Computed values

Crystal & Case & Theory & Distance from the Ba atom to its nearest neighbour, Te (charge +1) [Å] & Displacement of the Ba atom from the lattice site (charge +1) [Å] & Distance from the Ba atom to its nearest neighbour, Te (charge -1) [Å] & Displacement of the Ba atom from the lattice site (charge -1) [Å] \\
\hline
α-MoTe₂ & point defect Ba_Mo & r2SCAN+rVV10 & 3.09 & 0.11 & 3.08 & 0.14 \\